First-principles data

| formula | symmetry | system | theory | remark | result |
|---|---|---|---|---|---|
| Ta (tantalum metal) | Im-3m | under equibiaxial tensile strain in the (111) plane, relaxed along the normal | r²SCAN | - | εzz at εxx = εyy = 0.8% -0.8 %; εzz at εxx = εyy = 2% -2.1 %; εzz at εxx = εyy = 4% -4.5 %; εzz at εxx = εyy = 6% -6.2 % |
| W (tungsten) | Im-3m | under equibiaxial tensile strain in the (111) plane, relaxed along the normal | r²SCAN | past the first instability in r2SCAN | εzz at εxx = εyy = 24% -9.6 % |
| Al (aluminum) | Fm-3m | shear plane (110), shear direction [001], remaining stresses zero | r²SCAN | - | relative change in shear-plane spacing at 1.4% shear strain 0.0 %; relative change in shear-plane spacing at 3.5% shear strain 0.0 %; relative change in shear-plane spacing at 7% shear strain 0.2 %; relative change in shear-plane spacing at 10.5% shear strain 0.4 %; relative change in shear-plane spacing at 14% shear strain 0.6 %; relative change in shear-plane spacing at 17.5% shear strain 0.8 % |
| Si (silicon) | Fd-3m | ordered alloy with Bi substituting for 1 of 16 Si atoms, F-43m Si15Bi cell, zero net charge, (111)[11-2] shear deformation with all other strains free to relax | r²SCAN | - | relative change in shear-plane spacing at 42% shear strain -1.3 %; relative change in shear-plane spacing at 44% shear strain -1.7 %; relative change in shear-plane spacing at 45.5% shear strain -2.0 %; relative change in shear-plane spacing at 46.4% shear strain -2.1 %; relative change in shear-plane spacing at 47.2% shear strain -2.3 %; relative change in shear-plane spacing at 49% shear strain -2.7 % |
| TaN (tantalum mononitride) | Fm-3m | shear plane (110), shear direction [1-10], remaining stresses zero | r²SCAN | in r2SCAN the structure is unstable, or nearly so, even before it's strained | relative change in shear-plane spacing at 14% shear strain 7.4 %; relative change in shear-plane spacing at 17.5% shear strain 15.5 % |
| RuAl (ruthenium aluminide) | Pm-3m | shear plane (112), shear direction [-1-11], remaining stresses zero | r²SCAN | - | relative change in shear-plane spacing at 21% shear strain 3.1 % |
| LiNbO3 (LN) | R3c | LiNbO3-type phase, under pure shear stress on (0001) along [2-1-10] | r²SCAN | - | relative change in shear-plane spacing at 1.4% shear strain 0.0 %; relative change in shear-plane spacing at 3.5% shear strain 0.1 %; relative change in shear-plane spacing at 7% shear strain 0.4 %; relative change in shear-plane spacing at 10.5% shear strain 0.9 %; relative change in shear-plane spacing at 12.2% shear strain 1.2 %; relative change in shear-plane spacing at 14% shear strain 1.7 % |
| CaF2 (calcium fluoride) | Fm-3m | fluorite, sheared on the (001) plane in the [100] direction, all other stresses relaxed to zero | r²SCAN | past the first instability in r2SCAN | relative change in shear-plane spacing at 24.5% shear strain 1.3 %; relative change in shear-plane spacing at 28% shear strain 2.0 %; relative change in shear-plane spacing at 31.5% shear strain 2.9 %; relative change in shear-plane spacing at 35% shear strain 3.9 %; relative change in shear-plane spacing at 38.5% shear strain 5.1 %; relative change in shear-plane spacing at 42% shear strain 6.4 % |
| Al2O3 (aluminum oxide) | R-3c | corundum phase, relaxed shear deformation on the (11-20) plane in the [1-100] direction | r²SCAN | - | relative change in shear-plane spacing at 1.4% shear strain 0.0 %; relative change in shear-plane spacing at 3.5% shear strain 0.1 %; relative change in shear-plane spacing at 7% shear strain 0.4 %; relative change in shear-plane spacing at 10.5% shear strain 0.9 %; relative change in shear-plane spacing at 14% shear strain 1.6 % |
| GaN | P63mc | wurtzite structure, in shear on (11-22) along [-1-123], other stresses relaxed | r²SCAN | - | relative change in shear-plane spacing at 21% shear strain 3.5 %; relative change in shear-plane spacing at 24.5% shear strain 4.3 %; relative change in shear-plane spacing at 28% shear strain 4.9 %; relative change in shear-plane spacing at 29.8% shear strain 5.2 %; relative change in shear-plane spacing at 31.5% shear strain 5.4 % |